At the ωB97M-V//ωB97X-D3(BJ) level, the gas-phase dissociation ZnEt(OEt)⁺ → ZnEt + OEt⁺ (rearranged) (remark: not checked against measurements) shows an energy change on dissociation at 0 K of 1.11 eV.
According to ωB97M-V//ωB97X-D3(BJ), the gas-phase dissociation Fe(C4H6)(CO)3⁺ → Fe(CO)3 + 1,3-C4H6⁺ (ligand: butadiene) (remark: not checked against measurements; the double hybrid and the other functionals disagree) has an energy change on dissociation at 0 K of 3.82 eV.
According to ωB97M-V//ωB97X-D3(BJ), the gas-phase dissociation AlH(OiPr)⁻ → Al(OiPr) + H⁻ (remark: not checked against measurements) has an energy change on dissociation at 0 K of 1.77 eV.
At the ωB97M-V//ωB97X-D3(BJ) level, the gas-phase fragmentation of precursor ion TeH(NCO)⁺ to product ion TeH⁺ and neutral NCO (remark: not checked against measurements) shows an energy change on dissociation at 0 K of 2.69 eV.
At the ωB97M-V//ωB97X-D3(BJ) level, the gas-phase fragmentation of precursor ion SiH(CF3)⁺ to product ion SiH⁺ and neutral CF3 (remark: not checked against measurements) shows an energy change on dissociation at 0 K of 1.34 eV.
According to ωB97M-V//ωB97X-D3(BJ), the dissociation of SOF2⁻ into SF2 and O⁻ in the gas phase (remark: not checked against measurements) has an energy change on dissociation at 0 K of 5.14 eV.
According to ωB97M-V//ωB97X-D3(BJ), the gas-phase dissociation Ru(allyl)I(CO)⁺ → RuI(CO) + allyl⁺ (remark: not checked against measurements; a ground state's spin is unsure) has an energy change on dissociation at 0 K of 3.18 eV.
According to ωB97M-V//ωB97X-D3(BJ), the gas-phase dissociation Ru(EtCp)Me(CO)⁺ → Ru(EtCp)(CO)⁺ + CH3 (remark: not checked against measurements) has an energy change on dissociation at 0 K of 1.67 eV.
At the ωB97M-V//ωB97X-D3(BJ) level, the dissociation of InCl2(NC4H8)⁻ into InCl(NC4H8) and Cl⁻ in the gas phase (ligand: pyrrolidino) (remark: not checked against measurements) shows an energy change on dissociation at 0 K of 1.89 eV.
At the ωB97M-V//ωB97X-D3(BJ) level, bond cleavage in gaseous MoO2FCl⁻ yielding MoOFCl⁻ and a neutral O atom (remark: not checked against measurements; unsure, as CCSD(T) disagrees) shows an energy change on dissociation at 0 K of 6.41 eV.
At the ωB97M-V//ωB97X-D3(BJ) level, the gas-phase dissociation RuCp(SiH3)(CO)⁺ → Ru(SiH3)(CO) + Cp⁺ (remark: not checked against measurements) shows an energy change on dissociation at 0 K of 5.43 eV.
At the ωB97M-V//ωB97X-D3(BJ) level, the gas-phase dissociation SiH2(nPr)⁺ → SiH2 + nPr⁺ (rearranged) (remark: not checked against measurements) shows an energy change on dissociation at 0 K of 2.80 eV.
According to ωB97M-V//ωB97X-D3(BJ), the dissociation of TaCl4I⁻ into TaCl3I and Cl⁻ in the gas phase (remark: not checked against measurements) has an energy change on dissociation at 0 K of 2.80 eV.
According to ωB97M-V//ωB97X-D3(BJ), bond cleavage in gaseous WFCl4⁻ yielding WFCl3⁻ and a neutral Cl atom (remark: not checked against measurements) has an energy change on dissociation at 0 K of 4.03 eV.
According to ωB97M-V//ωB97X-D3(BJ), bond cleavage in gaseous RuO2Br2⁻ yielding RuO2Br⁻ and a neutral Br atom (remark: not checked against measurements) has an energy change on dissociation at 0 K of 1.84 eV.
According to ωB97M-V//ωB97X-D3(BJ), the reaction Si2H3⁺(g) → SiHSiH⁺(g) + H(g) (parent molecule: disilenyl radical) (remark: not checked against measurements) has an energy change on dissociation at 0 K of 2.73 eV.
According to ωB97M-V//ωB97X-D3(BJ), the gas-phase dissociation Ni(C2Me2)(CO)3⁺ → Ni(C2Me2)(CO)2 + CO⁺ (C2Me2: 2-butyne) (remark: not checked against measurements; the double hybrid and the other functionals disagree) has an energy change on dissociation at 0 K of 7.88 eV.
At the ωB97M-V//ωB97X-D3(BJ) level, the gas-phase dissociation MoCl2(PMe3)2⁺ → MoCl2(PMe3) + PMe3⁺ (remark: not checked against measurements; a ground state's spin is unsure) shows an energy change on dissociation at 0 K of 3.26 eV.
According to ωB97M-V//ωB97X-D3(BJ), the gas-phase dissociation MoCp(allyl)⁻ → Mo(allyl)⁻ + Cp (remark: not checked against measurements; a ground state's spin is unsure) has an energy change on dissociation at 0 K of 4.47 eV.
At the ωB97M-V//ωB97X-D3(BJ) level, the gas-phase dissociation BMe3(NMe3)⁺ → BMe2(NMe3)⁺ + CH3 (remark: not checked against measurements) shows an energy change on dissociation at 0 K of 0.08 eV.
According to ωB97M-V//ωB97X-D3(BJ), the gas-phase dissociation TeHMe⁻ (in loosely held pieces) → TeH⁻ + CH3 (remark: not checked against measurements; the ion is at best metastable) has an energy change on dissociation at 0 K of 0.10 eV.
At the ωB97M-V//ωB97X-D3(BJ) level, the gas-phase dissociation Co(MeCp)H⁺ (rearranged) → CoH + MeCp⁺ (remark: not checked against measurements; a ground state's spin is unsure) shows an energy change on dissociation at 0 K of 3.86 eV.
At the ωB97M-V//ωB97X-D3(BJ) level, the gas-phase dissociation Hf(MeCp)2(OMe)⁺ → Hf(MeCp)2⁺ + OCH3 (remark: not checked against measurements) shows an energy change on dissociation at 0 K of 4.93 eV.
At the ωB97M-V//ωB97X-D3(BJ) level, the dissociation of GeO(OH)⁻ into Ge(OH) and O⁻ in the gas phase (remark: not checked against measurements) shows an energy change on dissociation at 0 K of 5.53 eV.
At the ωB97M-V//ωB97X-D3(BJ) level, the reaction FeBr2(CO)2⁺(g) → FeBr(CO)2(g) + Br⁺(g) (remark: not checked against measurements; a ground state's spin is unsure) shows an energy change on dissociation at 0 K of 5.48 eV.
According to ωB97M-V//ωB97X-D3(BJ), the gas-phase dissociation n-C5H12⁺ → nPr⁺ (rearranged) + C2H5 (parent molecule: pentane) (remark: not checked against measurements) has an energy change on dissociation at 0 K of 0.79 eV.
At the ωB97M-V//ωB97X-D3(BJ) level, the gas-phase dissociation GeH2F2⁻ → GeH2F + F⁻ (remark: not checked against measurements) shows an energy change on dissociation at 0 K of 2.32 eV.
According to ωB97M-V//ωB97X-D3(BJ), the gas-phase dissociation BMe(NMe3)⁺ → BMe + NMe3⁺ (remark: not checked against measurements) has an energy change on dissociation at 0 K of 2.93 eV.
At the ωB97M-V//ωB97X-D3(BJ) level, bond cleavage in gaseous SnFI3⁻ yielding SnI3⁻ and a neutral F atom (remark: not checked against measurements) shows an energy change on dissociation at 0 K of 3.30 eV.
At the ωB97M-V//ωB97X-D3(BJ) level, the gas-phase dissociation TaF4(NH2)⁻ → TaF3(NH2) + F⁻ (remark: not checked against measurements) shows an energy change on dissociation at 0 K of 3.69 eV.
At the ωB97M-V//ωB97X-D3(BJ) level, the gas-phase fragmentation of precursor ion Fe(CO)4(PH3)⁺ to product ion Fe(CO)3(PH3)⁺ and neutral CO (remark: not checked against measurements; far from the other functionals; the double hybrid and the other functionals disagree; a ground state's spin is unsure) shows an energy change on dissociation at 0 K of 1.01 eV.
At the ωB97M-V//ωB97X-D3(BJ) level, the gas-phase fragmentation of precursor ion W(CO)5(N2)⁺ to product ion W(CO)5⁺ and neutral N2 (remark: not checked against measurements; far from the other functionals) shows an energy change on dissociation at 0 K of 1.07 eV.